First-principles data

When MoSnTi [Cmcm] is calculated with DFT (r2SCAN), the enthalpy of formation is -0.15 eV atom⁻¹. When Pu2C3-type C3Y2 is calculated with DFT (r2SCAN), the enthalpy of formation is -0.39 eV atom⁻¹.